Calculated properties

formula, case, theory, remark, energy as two hydroxyls less that as the whole molecule [eV]
single H₂O (molecular or dissociated into 2 OH) in a-InGaO (In:Ga = 2:1), "at a site beside a void where it rests at charge 0 as two hydroxyls, with O bonded to Ga at 2.05 Å, In at 2.15 Å, In at 2.35 Å, and O bonded to Ga at 2.10 Å, In at 2.13 Å, In at 2.23 Å", HSE06 (relaxed in HSE06), "a learned potential made the glass; not checked against measurements, and a related check on crystals missed; one site in one model", -0.94